| Formula | Symmetry | System | Theory | Result |
|---|---|---|---|---|
| NaAl(CO3)(OH)2 | Imma | - | r2SCAN | powder d_eff 0.00 pm/V; maximum SHG coefficient d for parallel pump and harmonic polarizations 0.00 pm/V |
| BaCoOsO6 (barium cobalt osmium oxide) | P312 | 300 K | r2SCAN+U | lattice thermal conductivity 5.4 W/(m K); monoisotopic lattice thermal conductivity 5.5 W/(m K); κph with boundary scattering for 100 nm grains 4.1 W/(m K); lattice thermal diffusivity 2.5 mm²/s; heat capacity at constant volume (Cv) 2.18 MJ/(m³ K); heat-capacity-weighted anharmonic linewidth (% of frequency) 1.4 |